r2SCAN+rVV10 predicts that CuAsTe (Pnma) has a magnetic moment of 0.00 μB/atom.
r2SCAN+rVV10 predicts that Bi31GdO16Se31S (P4mm) (remark: the magnetic order is undecided) has a magnetic moment of 0.09 μB/atom.